Calculated properties

Pca2_1 Hf0.5Zr0.5O2 (011) slab in vacuum (8 cation layers), unpassivated surfaces, +1.5% equibiaxial strain, polar direction c, Hf and Zr ordered in alternate layers
functional: r²SCAN+rVV10
remark: not checked against measurements; it may have no barrier to the lower form; only metastable
effective coordination number in cation layer 7 (counted from the polarization's positive face): 6.1
effective coordination number in cation layer 8 (counted from the polarization's positive face): 5.2